First-principles data

ordered In0.5Ga0.5P(11-20) [P3m1], 8.0 Å thick film by MACE-MPA-0+D3(BJ) (machine-learned potential) => surface energy γ 0.75 J/m²